Computed values

formula & space group & method & hydrostatic bulk modulus [GPa] & experiment \\
\hline
LiPb$_{2}$B$_{5}$O$_{10}$ & No. 11 & r2SCAN & 55.4 & - \\
Sr2CaGeN & P4/mmm & r²SCAN+rVV10 & 52.0 & - \\
sodium niobium oxide NaNbO$_{3}$ & No. 33 & r2SCAN & 105 & NaNbO3 (Pbcm): bulk modulus 157.5 GPa (298 K) \\
CaMg(SO$_{4}$)$_{2}$ & No. 164 & r2SCAN & 78.8 & - \\